BaMg2Ag4Zn (R-3m) | DFT (r2SCAN) | ħω_p 5.12 eV | rms Fermi velocity ⟨v_F²⟩^(1/2) 7.18 ×10⁵ m/s | interconnect figure of merit ρλ 14.8 ×10⁻¹⁶ Ω m² | plasma frequency along the direction where it is lowest 3.70 eV | largest principal plasma frequency 5.69 eV | product of bulk resistivity and mean free path (ρ_0λ) along the optimal axis 12.3 ×10⁻¹⁶ Ω m²
orthorhombic LaAg2Al10 (Fmmm, no. 69) | DFT (r2SCAN) | bulk modulus B 86 GPa
tetragonal CoNi3Pt12 (P4/mmm, no. 123) | DFT (r2SCAN) | calculated band gap including spin-orbit coupling 0.00 eV
monoclinic CsLiCl2 (C2/c, no. 15) | r2SCAN+rVV10 | V_zz(Cs) 4.96 ×10²¹ V/m² | Cs quadrupolar asymmetry parameter η_Q 0.78 | modulus of the cesium nuclear quadrupole coupling e²Qq/h 0.412 MHz | Cs NQR frequency ν_NQR (highest line) 0.082 MHz | V_zz(Li) 0.032 ×10²¹ V/m² | Li quadrupolar asymmetry parameter η_Q 0.93
monoclinic Sr6BiSb2As (P21/c, no. 14) | r2SCAN+rVV10 | convex hull distance ΔE_hull 70 meV atom⁻¹ | cohesive energy E_c 3.46 eV atom⁻¹ | volumetric mass density 4.40 g/cm3 | ΔH_f (incl. SOC) -1.174 eV atom⁻¹
trigonal CsNa(NH2)2 (P3221, no. 154) | hybrid DFT (HSE06) | calculated VBM–CBM gap 3.31 eV
cubic TiFe4Au (F-43m, no. 216), Au-197 Moessbauer spectrometry | DFT (r2SCAN) | electric quadrupole splitting at the gold nucleus 0.00 mm/s
orthorhombic Ca4SbNTe (Cmcm, no. 63) | r2SCAN+rVV10 shifted to the HSE06 gap | calculated E_onset − E_g 0.39 eV | threshold energy for direct absorption of 10 per micrometer 2.69 eV | α_direct at λ = 589 nm 2.7 per μm | photovoltaic efficiency limit of a 0.5 μm film from direct optical transitions 19.3 %